crystal, space group, system, theory, electron band mass [m0]
Mg2Cl3Br, P3m1, -, LDA, 0.34
ZnMg₅S₆, C2/m, +1% uniaxial strain along [100], WC, 0.36
ordered In₀.₂₅Al₀.₇₅N, Cm, +3% uniaxial strain along [010], PBEsol, 0.23
ordered Ag₃CrO₄Br₀.₅Cl₀.₅, P4mm, -, revTPSS, 2.03
Au₆AgRbS₄, Cm, -2% uniaxial strain along [010], PBE, 1.23
ordered Hf₀.₂₅Ti₀.₇₅O₂, Pm, -, PBE, 1.69
ordered Sn₀.₂₅Si₀.₇₅C, P-43m, +0.5% biaxial strain in the (111) plane, PBEsol, 0.60
scandium orthoaluminate (ScAlO₃), C2/c, -, PBEsol, 2.64
Zr₂TiPb₃O₉, Cmmm, at 12 GPa, r2SCAN, 0.82
C₂Si₃O₁₀, C2, -, PBE, 0.66
indium(II) sulfide (InS), -, "atomically thin sheet, +1.6% uniaxial strain in its plane, at right angles to a shortest lattice vector, other dimensions held", PBE, 0.23
AlY₃O₆, R3, "-3.6% uniaxial strain along [11-20], other dimensions held", PBEsol, 0.58
NbTlPb₂O₆, Amm2, -, PBE, 0.55
GaInO₃, R3c, "+4.5% uniaxial strain along [0001], other dimensions held", PBEsol, 0.16
Sc2InGaO6, Cm, +1.2% biaxial strain in the (001) plane, PBEsol, 0.44
Sr₂H₃I, P-3m1, -, r2SCAN, 0.57